Calculated properties

formula; case; theory; remark; result
amorphous In-Ga-Zn oxide (In:Ga:Zn = 2:3:1); "O atom (bonded to 1 In, 2 Ga and 1 Zn; 3.48 Å from the defect) at an O vacancy holding two H (charge 0; as two H on metals; the missing O was bonded to 2 In, 1 Ga and 1 Zn; nearest metals In at 1.8 Å, Ga at 2.1 Å, Zn at 2.4 Å, In at 2.4 Å and In at 3.4 Å)"; HSE06 on r²SCAN geometries; "such values missed their lab check; a learned potential made the glass"; ¹⁷O NMR quadrupolar coupling parameter C_Q 4.39 MHz
amorphous InGaZnO4 with a low mass density of 4.75 g cm⁻³; "O atom (bonded to 2 Ga and 1 Zn; 2.89 Å from the defect) at an O vacancy holding one H (charge +1; as H on metal; the missing O was bonded to 2 In and 1 Ga; nearest metals Ga at 1.7 Å, In at 2.1 Å, Zn at 3.3 Å, In at 3.4 Å and In at 3.6 Å)"; HSE06 on r²SCAN geometries; "such values missed their lab check; a learned potential made the glass; includes a lasting rearrangement of the glass"; ¹⁷O NMR quadrupolar coupling parameter C_Q 4.47 MHz
amorphous Ga-Zn-O with Ga:Zn = 5:1; O atom (bonded to 3 Ga at 1.84 to 2.02 Å), defect-free, quenched sample 1; LAK on r²SCAN geometries; "such values missed their lab check; a learned potential made the glass"; ¹⁷O NMR quadrupolar coupling parameter C_Q -5.03 MHz
amorphous In-Ga-O with In:Ga = 1:2; "O atom (of a hydroxyl; neighbours Ga at 2.08 Å (which has 6 O), Ga at 2.09 Å (6 O), In at 2.26 Å (4 O); H at 0.969 Å; 0.97 Å from the defect) at interstitial H (charge -1; as a hydroxyl; nearest metals Ga at 2.3 Å, Ga at 2.5 Å, In at 2.7 Å, Ga at 2.9 Å and In at 3.1 Å)"; r²SCAN; "such values missed their lab check; a learned potential made the glass; metals trap two of the electrons, and in HSE06 such forms are almost never as stable as charge +1"; "¹⁷O NMR quadrupolar coupling parameter C_Q -6.33 MHz; EFG tensor asymmetry 0.24"
amorphous indium gallium zinc oxide with an atomic ratio of In:Ga:Zn = 4:1:1; O atom (bonded to 3 In and 1 Zn at 2.07 to 2.25 Å), defect-free, quenched sample 2; r²SCAN; "such values missed their lab check; a learned potential made the glass; the sign means little, as η is near 1"; "¹⁷O NMR quadrupolar coupling parameter C_Q 2.49 MHz; EFG tensor asymmetry 0.96"
amorphous indium gallium zinc oxide with an atomic ratio of In:Ga:Zn = 2:1:1; "O atom (bonded to 1 In, 1 Ga and 1 Zn; 2.91 Å from the defect) at an O vacancy holding one H (charge -1; as H on metal; the missing O was bonded to 1 Ga and 2 Zn; nearest metals Zn at 1.6 Å, Ga at 1.6 Å, Zn at 2.2 Å, Zn at 2.6 Å and In at 3.3 Å)"; LAK on r²SCAN geometries; "such values missed their lab check; a learned potential made the glass; the structure isn't a minimum in HSE06; it may ionize in a larger cell; metals trap two of the electrons, and in HSE06 such forms are almost never as stable as charge +1"; ¹⁷O NMR quadrupolar coupling parameter C_Q 4.08 MHz
In2O3 in the amorphous state; "O atom (bonded to 3 In; 2.87 Å from the defect) at interstitial H (charge +1; as a hydroxyl; nearest metals In at 2.6 Å, In at 2.7 Å, In at 2.8 Å, In at 2.9 Å and In at 3.1 Å)"; HSE06 on r²SCAN geometries; "such values missed their lab check; a learned potential made the glass"; ¹⁷O NMR quadrupolar coupling parameter C_Q 5.19 MHz
amorphous indium gallium zinc oxide with an atomic ratio of In:Ga:Zn = 3:2:1; "O atom (bonded to 3 In and 1 Ga; 2.65 Å from the defect) at interstitial H (charge -1; as H on metal; nearest metals In at 1.9 Å, In at 2.0 Å, Ga at 2.8 Å, Ga at 3.0 Å and In at 3.5 Å)"; HSE06 on r²SCAN geometries; "such values missed their lab check; a learned potential made the glass; the structure isn't a minimum in HSE06; usually not the lowest form at this charge"; ¹⁷O NMR quadrupolar coupling parameter C_Q -2.04 MHz
amorphous In-Zn-O with In:Zn = 1:1; "O atom (bonded to 2 In and 1 Zn; 3.73 Å from the defect) at an O vacancy holding one H (charge +1; as H on metal; the missing O was bonded to 4 In; nearest metals In at 2.1 Å, In at 2.2 Å, In at 2.2 Å, In at 2.4 Å and Zn at 3.5 Å)"; LAK on r²SCAN geometries; "such values missed their lab check; a learned potential made the glass"; ¹⁷O NMR quadrupolar coupling parameter C_Q -3.26 MHz
amorphous indium gallium zinc oxide with an atomic ratio of In:Ga:Zn = 1:1:4; O atom (bonded to 2 Ga and 2 Zn at 1.84 to 2.10 Å), defect-free, quenched sample 3; r²SCAN with semicore states; "such values missed their lab check; a learned potential made the glass"; ¹⁷O NMR quadrupolar coupling parameter C_Q 2.24 MHz
amorphous indium gallium zinc oxide with an atomic ratio of In:Ga:Zn = 1:2:1; "O atom (bonded to 2 In and 1 Ga; 3.23 Å from the defect) at interstitial H (charge -1; as H on metal; nearest metals In at 1.8 Å, In at 2.6 Å, In at 3.2 Å, In at 3.4 Å and Ga at 3.4 Å)"; HSE06 on r²SCAN geometries; "such values missed their lab check; a learned potential made the glass; usually not the lowest form at this charge"; ¹⁷O NMR quadrupolar coupling parameter C_Q 4.28 MHz
amorphous indium gallium zinc oxide with an atomic ratio of In:Ga:Zn = 4:2:3; "O atom (bonded to 2 In and 1 Zn; 2.98 Å from the defect) at an O vacancy (charge 0; the missing O was bonded to 3 In and 1 Zn; nearest metals In at 1.8 Å, Zn at 1.8 Å, In at 2.5 Å, In at 3.1 Å and Zn at 3.6 Å)"; r²SCAN; "such values missed their lab check; a learned potential made the glass; the sign means little, as η is near 1"; "¹⁷O NMR quadrupolar coupling parameter C_Q -3.24 MHz; EFG tensor asymmetry 0.97"
amorphous In-Ga-Zn oxide (In:Ga:Zn = 5:1:6); "O atom (bonded to 1 In and 3 Zn; 2.53 Å from the defect) (the higher in coupling of 2 such) at interstitial H (charge -1; as H on metal; nearest metals In at 1.9 Å, Zn at 1.9 Å, Zn at 2.4 Å, In at 2.5 Å and Ga at 3.2 Å)"; r²SCAN; "such values missed their lab check; a learned potential made the glass; usually not the lowest form at this charge"; "¹⁷O NMR quadrupolar coupling parameter C_Q 1.21 MHz; EFG tensor asymmetry 0.73"
amorphous indium gallium zinc oxide with an atomic ratio of In:Ga:Zn = 3:1:1; "O atom (bonded to 3 In and 1 Zn; 3.74 Å from the defect) at interstitial H (charge +1; as a hydroxyl; nearest metals In at 2.5 Å, Zn at 2.6 Å, In at 2.8 Å, In at 2.8 Å and Zn at 2.8 Å)"; LAK on r²SCAN geometries; "such values missed their lab check; a learned potential made the glass; includes a lasting rearrangement of the glass"; ¹⁷O NMR quadrupolar coupling parameter C_Q -2.00 MHz
amorphous indium gallium zinc oxide with an atomic ratio of In:Ga:Zn = 3:1:2; O atom (bonded to 3 In and 1 Ga at 1.85 to 2.42 Å), defect-free, quenched sample 1; r²SCAN; "such values missed their lab check; a learned potential made the glass"; "¹⁷O NMR quadrupolar coupling parameter C_Q -3.96 MHz; EFG tensor asymmetry 0.57"
amorphous In-Ga-O with In:Ga = 2:1; "O atom (bonded to 3 In and 1 Ga; 3.05 Å from the defect) at an O vacancy holding one H (charge +1; as H on metal; the missing O was bonded to 3 In and 1 Ga; nearest metals In at 2.1 Å, Ga at 2.1 Å, In at 2.4 Å, In at 2.6 Å and In at 3.3 Å)"; HSE06 on r²SCAN geometries; "such values missed their lab check; a learned potential made the glass"; ¹⁷O NMR quadrupolar coupling parameter C_Q 2.13 MHz
amorphous indium gallium zinc oxide with an atomic ratio of In:Ga:Zn = 2:1:2; "O atom (bonded to 4 In; 3.59 Å from the defect) at interstitial H (charge -1; as a hydroxyl; nearest metals Zn at 2.3 Å, Zn at 2.4 Å, In at 2.5 Å, In at 2.7 Å and In at 3.3 Å)"; HSE06 on r²SCAN geometries; "such values missed their lab check; a learned potential made the glass; metals trap two of the electrons, and in HSE06 such forms are almost never as stable as charge +1; includes a lasting rearrangement of the glass"; ¹⁷O NMR quadrupolar coupling parameter C_Q 2.44 MHz
amorphous In-Zn-O with In:Zn = 2:1; "O atom (bonded to 4 In; 3.14 Å from the defect) at interstitial H (charge -1; as H on metal; nearest metals In at 1.8 Å, In at 2.1 Å, In at 2.7 Å, Zn at 3.1 Å and Zn at 3.4 Å)"; LAK on r²SCAN geometries; "such values missed their lab check; a learned potential made the glass; usually not the lowest form at this charge"; ¹⁷O NMR quadrupolar coupling parameter C_Q -1.62 MHz
amorphous In-Zn-O with In:Zn = 1:5; "O atom (bonded to 4 Zn; 3.32 Å from the defect) at interstitial H (charge +1; as a hydroxyl; nearest metals Zn at 2.4 Å, In at 2.8 Å, Zn at 2.8 Å, Zn at 2.8 Å and In at 2.9 Å)"; HSE06 on r²SCAN geometries; "such values missed their lab check; a learned potential made the glass; includes a lasting rearrangement of the glass"; ¹⁷O NMR quadrupolar coupling parameter C_Q 1.64 MHz
amorphous Ga-Zn-O with Ga:Zn = 1:5; "O atom (bonded to 4 Zn; 3.80 Å from the defect) at interstitial H (charge +1; as a hydroxyl; nearest metals Zn at 2.3 Å, Zn at 2.4 Å, Zn at 2.5 Å, Zn at 2.7 Å and Zn at 2.7 Å)"; r²SCAN; "such values missed their lab check; a learned potential made the glass; includes a lasting rearrangement of the glass"; "¹⁷O NMR quadrupolar coupling parameter C_Q 2.21 MHz; EFG tensor asymmetry 0.61"
amorphous indium gallium zinc oxide with an atomic ratio of In:Ga:Zn = 2:2:1; O atom (bonded to 1 In and 2 Ga at 1.83 to 2.16 Å), defect-free, quenched sample 6; r²SCAN; "such values missed their lab check; a learned potential made the glass"; "¹⁷O NMR quadrupolar coupling parameter C_Q 3.71 MHz; EFG tensor asymmetry 0.61"
amorphous In-Zn-O with In:Zn = 1:3; O atom (bonded to 2 In and 2 Zn at 1.95 to 2.22 Å), defect-free, quenched sample 4; r²SCAN with semicore states; "such values missed their lab check; a learned potential made the glass; the sign means little, as η is near 1"; ¹⁷O NMR quadrupolar coupling parameter C_Q -1.77 MHz
Ga2O3 in the amorphous state; "O atom (bonded to 3 Ga; 2.65 Å from the defect) (the higher in coupling of 2 such) at interstitial H (charge -1; as H on metal; nearest metals Ga at 1.6 Å, Ga at 2.8 Å, Ga at 2.9 Å, Ga at 3.0 Å and Ga at 3.2 Å)"; HSE06 on r²SCAN geometries; "such values missed their lab check; a learned potential made the glass; usually not the lowest form at this charge"; ¹⁷O NMR quadrupolar coupling parameter C_Q 6.52 MHz
amorphous In-Ga-Zn oxide (In:Ga:Zn = 1:3:6); "O atom (bonded to 1 Ga and 3 Zn; 3.94 Å from the defect) at interstitial H (charge -1; as a hydroxyl; nearest metals Zn at 2.4 Å, Zn at 2.4 Å, Zn at 2.6 Å, Zn at 2.7 Å and In at 2.7 Å)"; r²SCAN; "such values missed their lab check; a learned potential made the glass; it may ionize in a larger cell; metals trap two of the electrons, and in HSE06 such forms are almost never as stable as charge +1"; "¹⁷O NMR quadrupolar coupling parameter C_Q 2.99 MHz; EFG tensor asymmetry 0.87"
amorphous In-Ga-Zn oxide (In:Ga:Zn = 1:4:1); O atom (bonded to 2 Ga and 1 Zn at 1.82 to 1.97 Å), defect-free, quenched sample 2; HSE06 on r²SCAN geometries; "such values missed their lab check; a learned potential made the glass"; ¹⁷O NMR quadrupolar coupling parameter C_Q 5.14 MHz
amorphous In-Zn-O with In:Zn = 5:1; "O atom (neighbours In at 2.09 Å (which has 4 O), In at 2.13 Å (4 O), In at 2.26 Å (6 O), In at 2.34 Å (6 O); 2.61 Å from the defect) at an O vacancy (charge +2; the missing O was bonded to 3 In and 1 Zn; nearest metals Zn at 2.5 Å, In at 2.6 Å, In at 2.7 Å, In at 2.7 Å and In at 3.0 Å)"; HSE06 on r²SCAN geometries; "such values missed their lab check; a learned potential made the glass"; "¹⁷O NMR quadrupolar coupling parameter C_Q -2.27 MHz; EFG tensor asymmetry 0.37"
amorphous In-Ga-O with In:Ga = 3:1; O atom (bonded to 4 In at 2.11 to 2.28 Å), defect-free, quenched sample 4; r²SCAN with semicore states; "such values missed their lab check; a learned potential made the glass"; ¹⁷O NMR quadrupolar coupling parameter C_Q -1.92 MHz
amorphous In-Zn-O with In:Zn = 1:2; "O atom (bonded to 1 In and 3 Zn; 3.08 Å from the defect) at interstitial H (charge -1; as H on metal; nearest metals Zn at 1.6 Å, In at 2.0 Å, Zn at 2.3 Å, Zn at 2.8 Å and In at 3.3 Å)"; r²SCAN; "such values missed their lab check; a learned potential made the glass; usually not the lowest form at this charge"; "¹⁷O NMR quadrupolar coupling parameter C_Q -1.51 MHz; EFG tensor asymmetry 0.67"
amorphous indium gallium zinc oxide with an atomic ratio of In:Ga:Zn = 5:1:3; "O atom (bonded to 1 In and 3 Zn; 3.72 Å from the defect) at an O vacancy (charge +2; the missing O was bonded to 2 In, 1 Ga and 1 Zn; nearest metals In at 2.3 Å, In at 2.3 Å, Zn at 2.5 Å, Ga at 2.9 Å and In at 3.3 Å)"; HSE06 on r²SCAN geometries; "such values missed their lab check; a learned potential made the glass; the structure isn't a minimum in HSE06; includes a lasting rearrangement of the glass"; ¹⁷O NMR quadrupolar coupling parameter C_Q 3.14 MHz
amorphous In-Ga oxide (In:Ga = 1:1); "O atom (bonded to 1 In and 2 Ga; 2.07 Å from the defect) at interstitial H (charge -1; as a hydroxyl; nearest metals In at 2.6 Å, In at 2.7 Å, Ga at 2.8 Å, In at 2.8 Å and In at 3.0 Å)"; HSE06 on r²SCAN geometries; "such values missed their lab check; a learned potential made the glass; the structure isn't a minimum in HSE06; metals trap two of the electrons, and in HSE06 such forms are almost never as stable as charge +1; includes a lasting rearrangement of the glass"; ¹⁷O NMR quadrupolar coupling parameter C_Q 5.18 MHz
amorphous indium gallium zinc oxide with an atomic ratio of In:Ga:Zn = 1:3:2; O atom (bonded to 1 Ga and 3 Zn at 1.87 to 2.08 Å), defect-free, quenched sample 3; r²SCAN; "such values missed their lab check; a learned potential made the glass"; "¹⁷O NMR quadrupolar coupling parameter C_Q 2.67 MHz; EFG tensor asymmetry 0.08"